First-principles data

| Crystal | Case | Theory | Remark | Result |
|---|---|---|---|---|
| (101) face of low cristobalite (SiO2) bearing 4.9 Cl atoms per nm² | etch step (*O)3SiCl + HCl(g) + H2O(g) → (*O)2SiCl2 + *OH + H2O(g) (HCl breaking the Si-O back bond, with H2O as the proton's relay), 1.63 nm² cell | RPBE//r2SCAN+rVV10 | not checked against measurements | co-adsorption energy of both molecules before reaction (negative if bound) 0.01 eV; reaction energy (from the separated reactants to the separated products) 1.99 eV; reaction energy (from the separated reactants to the separated products, at the best site found) 0.73 eV; reaction energy (from the separated reactants to the adsorbed products, before desorption) 2.03 eV |
| (2×2) GaAs(100) capped by As dimers, one H per dimer | etch step *Ga + *AsH + HF(g) + NH3(g) → *Ga-F + *AsH-H + NH3(g) (HF splitting its H-F bond over Ga and AsH, with NH3 as the proton's relay), 1.28 nm² cell | ωB97M-V//r2SCAN+rVV10 | not checked against measurements | co-adsorption energy of both molecules before reaction (negative if bound) -1.05 eV; reaction energy (from the separated reactants to the separated products) -0.23 eV; reaction energy (from the separated reactants to the adsorbed products, before desorption) -0.48 eV; desorption energy of the gaseous product 0.26 eV |
| NH2/NH-terminated β-Si3N4(0001) (6.0 and 6.0 nm⁻², respectively) | etch step (*N)2TiF2 + HF(g) + H2O(g) → (*N)TiF3 + *NH + H2O(g) (HF breaking the Ti-N back bond, with H2O as the proton's relay; once the site has reacted with 1 HF; Ti in place of the reacting Si atom; the site also has a dative bond to *NH2), 1.50 nm² cell | RPBE//r2SCAN+rVV10 | not checked against measurements; a proton is already shared or passed in the adsorbed state | co-adsorption energy of both molecules before reaction (negative if bound) -0.61 eV |